{"formula": "OH-terminated amorphous SiO₂ (4.1 OH nm⁻²)", "case": "H2 adsorbed on a full inhibitor layer of acetic acid (bound by AcOH + OH* → C2H3O2* + H2O; 3.4 per nm²), slab cell with a surface area of 1.45 nm²", "xc": "transition-state theory on HSE06-D3(BJ)//r2SCAN+rVV10", "remark": "r2SCAN+rVV10 missed its lab check on layers' densities and losses; one patch of a glass that a learned potential made; the slab has a lower form", "Arrhenius activation energy of molecular desorption (250 °C) [eV]": 0.03, "log10 of the rate constant of molecular desorption in s⁻¹ (150 °C)": 12.5, "log10 of the rate constant of molecular desorption in s⁻¹ (250 °C)": 12.6, "log10 of the rate constant of molecular desorption in s⁻¹ (350 °C)": 12.6, "log10 of the rate constant of molecular desorption in s⁻¹ (450 °C)": 12.6}